Computed values

- MoSSe (P-6m2): DFT-PBEsol (remark: doubtful: it includes the strain energy of another functional's geometry) energy relative to the P3m1 ordering 2.516 meV atom⁻¹
- Ge2InSbTe5 (P-3m1), ordering with P-3m1 symmetry, 0% of pairs unlike: r2SCAN+rVV10 (remark: doubtful: it includes the strain energy of another functional's geometry) energy relative to the P3m1 ordering -12.39 meV atom⁻¹
- Sn2SSe3 (P-3m1), ordering with P-3m1 symmetry, 25% of pairs unlike: PBE+D3(BJ) energy relative to the P3m1 ordering 0.147 meV atom⁻¹
- CsRbZrF6 (P-3m1), ordering with P-3m1 symmetry, 0% of pairs unlike: DFT-r2SCAN (remark: doubtful: it includes the strain energy of another functional's geometry) energy relative to the P3m1 ordering -3.401 meV atom⁻¹
- NaAgCl2 (R-3m): DFT (LDA) energy relative to the P3m1 ordering 2.682 meV atom⁻¹
- ScInN2 (R-3m): DFT-HSE06 (remark: doubtful: it includes the strain energy of another functional's geometry) energy relative to the P3m1 ordering 8.304 meV atom⁻¹
- AlBP2 (Pmn21): DFT-PBEsol energy relative to the P3m1 ordering -76.16 meV atom⁻¹
- MgCdZnO3 (P-3m1), ordering with P-3m1 symmetry, 0% of pairs unlike: SevenNet-l3i5 (machine-learned potential) energy relative to the P3m1 ordering 2.055 meV atom⁻¹
- HfZrVN3 (P-3m1), ordering with P-3m1 symmetry, 0% of pairs unlike: MS2 (remark: doubtful: it includes the strain energy of another functional's geometry) energy relative to the P3m1 ordering 3.322 meV atom⁻¹
- InGaP2 (Pmc21), ordering with Pm symmetry, 67% of pairs unlike: DFT (LDA) (remark: doubtful: it includes the strain energy of another functional's geometry) energy relative to the P3m1 ordering -17.99 meV atom⁻¹
- Pt3Se4Te2 (P-3m1), ordering with P-3m1 symmetry, 33% of pairs unlike: r2SCAN+rVV10 (remark: doubtful: it includes the strain energy of another functional's geometry) energy relative to the P3m1 ordering 7.851 meV atom⁻¹
- GaInN2 (Cm): PET-MAD-S 1.6 (machine-learned potential) energy relative to the P3m1 ordering -20.54 meV atom⁻¹
- Zr2SSe3 (P-3m1), ordering with P-3m1 symmetry, 12% of pairs unlike: GFN1-xTB (tight binding) (remark: doubtful: it relaxed to a cell whose proportions differ from the given one's by over 8%) energy relative to the P3m1 ordering -0.436 meV atom⁻¹
- W2S3Se (P-6m2), ordering with P-6m2 symmetry, 15% of pairs unlike: rev-vdW-DF2 energy relative to the P3m1 ordering 1.761 meV atom⁻¹
- YInAlN3 (P-3m1), ordering with P-3m1 symmetry, 0% of pairs unlike: DFT-PBE energy relative to the P3m1 ordering -4.845 meV atom⁻¹
- WSSe (P-3m1): GFN1-xTB (tight binding) energy relative to the P3m1 ordering -6.844 meV atom⁻¹
- HfTiNbN3 (P-3m1), ordering with P-3m1 symmetry, 33% of pairs unlike: WC (remark: doubtful: it includes the strain energy of another functional's geometry) energy relative to the P3m1 ordering 1.018 meV atom⁻¹
- Hf5S6Se4 (P-3m1), ordering with P-3m1 symmetry, 40% of pairs unlike: PBE+D3(BJ) energy relative to the P3m1 ordering -2.098 meV atom⁻¹
- Hf2SSe3 (P-3m1), ordering with P-3m1 symmetry, 25% of pairs unlike: PBE0 (remark: doubtful: it includes the strain energy of another functional's geometry) energy relative to the P3m1 ordering -0.006 meV atom⁻¹
- In4SeS3 (P-3m1), ordering with P-3m1 symmetry, 0% of pairs unlike: r2SCAN+D3(BJ) energy relative to the P3m1 ordering -0.259 meV atom⁻¹
- YScInN3 (P-3m1), ordering with P-3m1 symmetry, 33% of pairs unlike: revPBE (remark: doubtful: it includes the strain energy of another functional's geometry) energy relative to the P3m1 ordering 0.470 meV atom⁻¹
- HfNb2Mo3N6 (P-6m2), P-6m2 order with 33% unlike pairs: DFT-PBE (remark: doubtful: it includes the strain energy of another functional's geometry) energy relative to the P3m1 ordering 9.119 meV atom⁻¹